formula & method & remark & shortest Ta–N bond length between adsorbate and surface [Å] & d$_{min}$(Ta_ads-Ta_surf) [Å] & shortest F–Ta bond length between adsorbate and surface [Å] & shortest N–Ta bond length between adsorbate and surface [Å] & length of the longest Ta-F bond within the adsorbed species [Å] & adsorbate Ta–N bond length [Å] \\
\hline
Ta(NH)F$_{4}$ adsorbed on (10-11)-oriented ε-TaN terminated by nitrogen atoms & rev-vdW-DF2 & some starts fell apart, so it may be short-lived & 2.12 & 3.01 & 2.07 & 2.12 & 2.15 & 2.02 \\